First-principles data

crystal & space group & functional & formation energy [eV/atom] \\
\hline
triclinic CuV$_6$O$_{15}$ & #2 & r2SCAN+U & -2.20 \\
cubic Ir$_4$SnBi$_{12}$ & #204 & r2SCAN+rVV10 & -0.01 \\
hexagonal RhCu$_3$Ga$_3$ & #176 & DFT-r2SCAN & -0.25 \\
tetragonal Sc$_2$GaSi$_2$ & #127 & DFT-r2SCAN & -0.68 \\
trigonal Rb$_3$TlW$_2$S$_8$ & #164 & r2SCAN+rVV10 & -0.95 \\
Sc3OsC4 & Immm & DFT-r2SCAN & -0.55 \\
trigonal Fr$_2$SeF$_6$ & #164 & DFT-r2SCAN & -2.37 \\
cubic Rb$_8$Zr$_6$GeBr$_{20}$ & #225 & r2SCAN+rVV10 & -1.72 \\
rhombohedral RbCuIn$_2$Br$_8$ & #148 & r2SCAN+rVV10 & -1.02 \\
tetragonal DyBi$_2$O$_4$I & #123 & DFT-r2SCAN & -2.11 \\
rhombohedral Rb$_3$NaCe$_3$Se$_8$ & #166 & r2SCAN+rVV10 & -1.69 \\
triclinic C$_{10}$H$_{13}$BrO$_4$S & #2 & r2SCAN+rVV10 & -0.30 \\
tetragonal Mg$_2$PdPt$_9$ & #123 & DFT-r2SCAN & -0.45 \\
monoclinic La$_8$CoRh$_2$Cu & #10 & DFT-r2SCAN & -0.27 \\
cubic Cs$_2$RbAgF$_6$ & #225 & DFT-r2SCAN & -2.35 \\
tetragonal TlPmMo$_2$O$_8$ & #126 & DFT-r2SCAN & -2.44 \\
rhombohedral TlScIn$_2$Br$_6$ & #148 & r2SCAN+rVV10 & -1.24 \\
rhombohedral LaPdAgIn & #160 & DFT-r2SCAN & -0.59 \\
monoclinic C$_8$H$_{10}$N$_8$O$_2$ & #14 & r2SCAN+rVV10 & -0.13 \\
La2RuCu & Amm2 & DFT-r2SCAN & -0.19 \\
Tl3LaSb2Te6 & C2/m & r2SCAN+rVV10 & -0.59 \\
Sr4N2Cl5 & Immm & r2SCAN+rVV10 & -2.23 \\
hexagonal MgAg$_6$Al$_6$ & #191 & DFT-r2SCAN & -0.02 \\
Nb4AgAu5 & P4/mmm & DFT-r2SCAN & -0.13 \\